chalcopyrite LiInTe2 (I-42d) / PET-OMAD-S (machine-learned potential) / cell volume per atom 32.4 Å³/atom
AlGa3NSb3 (Pmm2) / PET-MAD-S 1.6 (machine-learned potential) (remark: without LO-TO splitting) / highest optical phonon frequency at Γ 388 cm⁻¹
ScCsS2O8 (P-3m1) / EV93 / calculated lowest direct bandgap 4.374 eV
Bi4Zr4Cd3Zn (I4mm) / GGA-PBEsol (remark: without LO-TO splitting) / highest optical phonon frequency at Γ 218 cm⁻¹